Within r2SCAN meta-GGA, Sn₃W₂O₉ in P2₁3, no. 198 is found to have a rigidity modulus of 6 GPa and an elastic modulus of 14 GPa.
Zn₃HfTaN₅ in P2₁, no. 4 (temperature: 300) was studied in HSE06 hybrid DFT, where its lattice thermal cond. κ_latt ∥ c (T = 300 K, HSE06, Boltzmann eq.) equals 14.48 W/(m K).
Within GW (G0W0@r2SCAN), LiAlC in Pnma, no. 62 is found to have a calculated bandgap of 1.97 eV.
Within r2SCAN meta-GGA, Mn₂Co₄InSn(011̄8) surface in R3̄m, no. 166 is found to have a surface energy γ of 1.66 J/m².
Within HSE06 hybrid DFT, Li2Bi2Nb2O9 in P-3c1 is found to have a formation energy of -2.07 eV/atom.
Within r2SCAN meta-GGA, LiC₆ in P6/mmm, no. 191 is found to have a rigidity modulus of 126 GPa and an elastic modulus of 301 GPa.
Within DFT-LDA, Al₂B in P3̄m1, no. 164 is found to have a K0 of 115 GPa.
KSn₃OsF₃ in Pm3̄m, no. 221 was studied in r2SCAN+rVV10, where its V/N equals 17.8 Å³ per atom.